the reaction Hf(N(CH3)2)3* → Hf(N(CH3)2)2* + N(CH3)2* on Si-terminated HfSi(210) (axes b < c < a) was studied in harmonic transition-state theory on optB88-vdW//rev-vdW-DF2 (remark: the same calculation in rev-vdW-DF2 missed its lab check on barriers; the saddle has no imaginary mode on a rigid slab), where its 200 °C forward rate constant, log10(k/s⁻¹) equals -0.1, its 300 °C forward rate constant, log10(k/s⁻¹) equals 2.4, its 400 °C forward rate constant, log10(k/s⁻¹) equals 4.1 and its log10 of the backward rate constant in site⁻¹ s⁻¹ at 300 °C and unit coverages equals 8.6.
the reaction Al(CH3CH(CH2)CH3)2(EtCp)* → Al(CH3CH(CH2)CH3)2* + (EtCp)* on Al/Ir-terminated IrAl(110) was studied in harmonic transition-state theory on optB88-vdW//rev-vdW-DF2 (remark: the same calculation in rev-vdW-DF2 missed its lab check on barriers; an adsorbate's ring lies on the surface, and has nearly left its metal; no saddle was found on the path), where its 200 °C forward rate constant, log10(k/s⁻¹) equals 10.6, its 300 °C forward rate constant, log10(k/s⁻¹) equals 11.4 and its 400 °C forward rate constant, log10(k/s⁻¹) equals 11.9.
Within harmonic transition-state theory on optB88-vdW//rev-vdW-DF2, the reaction Rh(CH2CHCHCH2)(Cp)* → Rh(CH2CHCHCH2)* + (Cp)* on Rh(211) precovered with 11.2 H per nm² (1.78 nm² cell) (remark: the same calculation in rev-vdW-DF2 missed its lab check on clean surfaces' barriers; may be too fast, as any rise to the separated fragments isn't counted) is found to have a 200 °C forward rate constant, log10(k/s⁻¹) of 10.5, a 300 °C forward rate constant, log10(k/s⁻¹) of 11.0, a 400 °C forward rate constant, log10(k/s⁻¹) of 11.4 and a log10 γ (reaction probability per gas-phase collision with the surface, no blocking by the layer, 300 °C) of 0.0.
Within harmonic transition-state theory on optB88-vdW//rev-vdW-DF2, SiHCl3* → SiHCl2* + Cl* on a CoSi(100) slab (Co/Si-terminated) with a preadsorbed Cl coverage of 8.5 nm⁻² (lateral cell area: 1.17 nm²) (remark: the same calculation in rev-vdW-DF2 missed its lab check on clean surfaces' barriers; the surface itself rearranges; the saddle has no imaginary mode on a rigid slab; the layer rearranges into a higher form than its reference, and a lower one may exist) is found to have a 200 °C forward rate constant, log10(k/s⁻¹) of -21.9, a 300 °C forward rate constant, log10(k/s⁻¹) of -16.2 and a 400 °C forward rate constant, log10(k/s⁻¹) of -12.2.
Within harmonic transition-state theory on rev-vdW-DF2, the reaction Ti(N(CH3)2)Cl* → Ti(N(CH3)2)* + Cl* on Si/Ti-terminated C54-TiSi2(131) (axes a < b < c) (remark: this method missed its lab check on barriers; the saddle has no imaginary mode on a rigid slab) is found to have a 200 °C forward rate constant, log10(k/s⁻¹) of -1.3, a 300 °C forward rate constant, log10(k/s⁻¹) of 1.1, a 400 °C forward rate constant, log10(k/s⁻¹) of 2.8 and a log10 of the backward rate constant in site⁻¹ s⁻¹ at 300 °C and unit coverages of 9.9.
the dissociation of adsorbed Si2H6 into adsorbed SiH3SiH2 and H on Ni/Si-terminated NiSi(111) with 6.9 preadsorbed Cl atoms per nm² (lateral cell area: 1.16 nm²) was studied in harmonic transition-state theory on optB88-vdW//rev-vdW-DF2 (remark: the same calculation in rev-vdW-DF2 missed its lab check on clean surfaces' barriers; the surface itself rearranges), where its 200 °C forward rate constant, log10(k/s⁻¹) equals 7.8, its 300 °C forward rate constant, log10(k/s⁻¹) equals 8.5 and its 400 °C forward rate constant, log10(k/s⁻¹) equals 9.0.
Within harmonic transition-state theory on optB88-vdW//rev-vdW-DF2, *AlH(CH2CHCH2) → *AlH + *CH2CHCH2 on the Al-terminated (10-11) facet of Ni2Al3 (remark: the same calculation in rev-vdW-DF2 missed its lab check on barriers; the saddle has no imaginary mode on a rigid slab; the barrier may be too low, as DFT didn't follow the whole path; the barrier may be far too high, as the path may not begin at the reactant's lowest pose) is found to have a 200 °C forward rate constant, log10(k/s⁻¹) of 6.3, a 300 °C forward rate constant, log10(k/s⁻¹) of 7.6, a 400 °C forward rate constant, log10(k/s⁻¹) of 8.6 and a log10 of the backward rate constant in site⁻¹ s⁻¹ at 300 °C and unit coverages of 4.0.
Within harmonic transition-state theory on optB88-vdW//rev-vdW-DF2, the Al(CH3)2Cl* + CuCl* → Al(CH3)2Cl2* + Cu* step on the (001) facet of the η2 phase of CuAl with Al/Cu termination, Miller indices referred to axes b < c < a (remark: the same calculation in rev-vdW-DF2 missed its lab check on barriers) is found to have a log10(kf/s⁻¹) at 200 °C, per site at unit coverages of 3.0, a log10(kf/s⁻¹) at 300 °C, per site at unit coverages of 4.6, a log10(kf/s⁻¹) at 400 °C, per site at unit coverages of 5.7 and a log10 of the backward rate constant in site⁻¹ s⁻¹ at 300 °C and unit coverages of 6.2.